| crystal | system | theory | remark | Co 2p3/2 relative binding energy (substrate line set to zero) [eV] |
|---|---|---|---|---|
| adsorbate-free Co(0001) | surface Co atom (bonded to 9 Co, and to F of the adsorbate; level with the adsorbate-free surface's top heavy atom; one of 6 alike) beside the adsorbed product of the step WF5* → WF4* + F* (earlier: WF6 dissociates at its bond to F), coverage 1.19 × 10¹⁴ cm⁻² | RPBE ΔSCF on r²SCAN+rVV10 geometries | its lab check passed, but had no case like this; the product may have lower forms; about the mean of a spin-split line | -0.20 |